{"compound": "GeTe (germanium monotelluride)", "system": "Se substitutional on Te in a sheet, 25% Se", "method": "HISS+SOC", "remark": "doubtful: differences from other cells or methods may come from unequal k-meshes, smearings or other settings", "VBM depth below vacuum [eV]": 5.90}
{"compound": "Fr2KYBr6", "space_group": "Fm-3m", "system": "(110) surface plane, 12.4 Å film", "method": "r²SCAN", "VBM depth below vacuum [eV]": 6.53}
{"compound": "K3NbSe2Te2", "space_group": "Fmm2", "system": "(110) surface plane, 8.1 Å film", "method": "r2SCAN+D3(BJ)", "VBM depth below vacuum [eV]": 5.43}
{"compound": "Bi3SbS2Te4", "space_group": "Pm", "system": "free-standing 2D crystal, 2 layers", "method": "r2SCAN+D3(BJ)", "remark": "doubtful", "VBM depth below vacuum [eV]": 4.88}